First-principles data

r2SCAN+rVV10 and r2SCAN gives Ca2MgBi2 (Cmc2_1, no. 36) a mean longitudinal polar phonon of 20 meV.
r²SCAN predicts that Sr2Zn2As3 (C2/m, no. 12) has a mean phonon frequency (Sr) of 114 cm-1, a mean phonon frequency (Zn) of 127 cm-1 and a mean phonon frequency (As) of 148 cm-1.
r2SCAN+rVV10 predicts that Ba5CaTe6 (C2/m, no. 12) (temperature: 300 K) has a lattice thermal conductivity within one 100 nm grain (a) of 2.5 W/(m K), a lattice thermal conductivity within one 100 nm grain (b) of 2.2 W/(m K) and a lattice thermal conductivity within one 100 nm grain (c) of 2.5 W/(m K).
r2SCAN+rVV10 and r2SCAN predicts that ordered AgInTe0.5S1.5 (C2, no. 5) has an elastic constant (C44) of 17.8 GPa, an elastic constant (C55) of 12.3 GPa, an elastic constant (C66) of 20.5 GPa, an elastic constant (C15) of -6.9 GPa, an elastic constant (C25) of 0.2 GPa and an elastic constant (C35) of 4.7 GPa.
r²SCAN gives Sc2Ti2N3 (C2/m, no. 12) a plasma energy of 2.7 eV, a root mean square Fermi speed of 0.28 ×10⁶ m/s, a coupling weighted logarithmic mean phonon energy of 40 meV, a coupling weighted root mean square phonon energy of 46 meV, a lambda times mean square phonon energy of 710 meV² and a phonon energy below which half of lambda lies of 39 meV.
r2SCAN+U predicts that MgFe(CO3)2 (P-1) has a rms displacement along one axis at 0 K (Mg) of 0.051 Å, a rms displacement along one axis at 0 K (Fe) of 0.042 Å, a rms displacement along one axis at 0 K (C) of 0.049 Å and a rms displacement along one axis at 0 K (O) of 0.056 Å.
r2SCAN+rVV10 and r2SCAN gives Sb8Se9S3 (P-1, no. 2) a strongest infrared line of 89 cm-1, a strongest infrared line's intensity of 2697 km/mol, a total infrared intensity of 11271 km/mol and a highest polar longitudinal frequency of 320 cm-1.
r2SCAN with spin–orbit coupling predicts that conduction-band electrons in tin disulfide (R-3m, no. 166) has a Seebeck coefficient at 300 K (doping 1e+18 per cm³) of -555 μV/K, a Seebeck coefficient at 300 K (doping 1e+19 per cm³) of -358 μV/K, a Seebeck coefficient at 300 K (doping 1e+20 per cm³) of -168 μV/K and a Seebeck coefficient at 300 K (doping 1e+21 per cm³) of -32 μV/K.